According to r2SCAN meta-GGA, the (321) surface of Ac-Zn compound AcZn (space group Pm-3m) has a work function Φ of 2.87 eV.

At the RPBE level, the (100) surface of Pd<sub>21</sub>Ge<sub>8</sub> (palladium germanide) (space group I4<sub>1</sub>/a) (remark: on the PdGe side of (100), C next to Pd, O to Ge and Pd) shows an activation barrier E<sub>a</sub> for dissociating gaseous CO<sub>2</sub> on the surface, calculated with the RPBE functional of 1.672 eV, an E<sub>ads</sub>(dissociated CO<sub>2</sub>, adjacent fragments, RPBE) of 0.97 eV and a RPBE transition-state energy for CO<sub>2</sub> dissociation of 1.67 eV.